Simulation summary

GaAs(110) surface carrying 4.4 adsorbed fluorine atoms per nm², with no adsorbates beforehand, 1.35 nm^2 surface supercell by r2SCAN+rVV10 (remark: a rebuilt layer, which a real surface needn't reach) → mean QTAIM (Bader) atomic charge in the starting surface, surface Ga subsequently bonded to 2 added F 0.68 e, average Bader charge on surface Ga atoms with 2 added F, after surface modification 1.18 e, initial mean bond distance to back-bonded As neighbors, intact bonds, for surface Ga that takes up 2 added F 2.415 angstrom, final mean length of surviving Ga–As back bonds at surface Ga coordinated by 2 added F 2.422 angstrom
initially bare (100) surface of ZrN after replacing 9.5 N per nm² with 2 O each, 0.84 nm^2 surface supercell by r2SCAN+rVV10 (remark: a rebuilt layer, which a real surface needn't reach; the slab may be too thin) → mean QTAIM (Bader) atomic charge in the starting surface, surface Zr subsequently bonded to 1 added O 1.92 e, average Bader charge on surface Zr atoms with 1 added O, after surface modification 2.03 e, initial mean bond distance to back-bonded N neighbors, intact bonds, for surface Zr that takes up 1 added O 2.289 angstrom, final mean length of surviving Zr–N back bonds at surface Zr coordinated by 1 added O 2.287 angstrom
fluorinated anatase TiO2(101), with 5.2 terminal F and 5.2 bridging F per nm², after adsorbing 3.4 HF per nm², 1.16 nm^2 surface supercell by r2SCAN+rVV10 (remark: a rebuilt layer, which a real surface needn't reach) → mean Bader charge on the unmodified surface, lifted Ti bonded to 3 added F 2.42 e, ⟨q$_{Bader}$⟩ after modification, lifted surface Ti bonded to 3 added F 2.48 e, mean length of the intact back bonds to F, O before the modification (lifted surface Ti bonded to 3 F of the added atoms) 1.979 Å, mean length of the intact back bonds to F, O after the modification (lifted surface Ti bonded to 3 F of the added atoms) 2.138 Å
initially bare tetragonal SrTiO3(001), TiO2-ended, after adsorbing 7.4 HF per nm², 1.21 nm² cell by r2SCAN+rVV10 (remark: a rebuilt layer, which a real surface needn't reach) → mean Bader charge on the unmodified surface, lifted O bonded to 2 added H -1.25 e, ⟨q$_{Bader}$⟩ after modification, lifted surface O bonded to 2 added H -1.22 e, ⟨d(O–Ti)⟩ before modification (unbroken back bonds, lifted surface O bound to 2 added H) 1.984 angstrom, mean bond length after surface treatment for the retained back bonds to titanium of a lifted surface oxygen atom binding 2 added H 2.132 angstrom